Simulation summary

Crystal & Space group & Method & Bulk modulus K [GPa] \\
\hline
monoclinic ordered TiGe$_{0.25}$Si$_{0.75}$ & #11 & r²SCAN & 150 \\
AlP2O6NH3F & P3 & r²SCAN & 47 \\
Ta4AuC2 & P63/mmc & GGA-PBEsol & 253 \\
SrB4O7 & Pmn21 & r²SCAN & 160 \\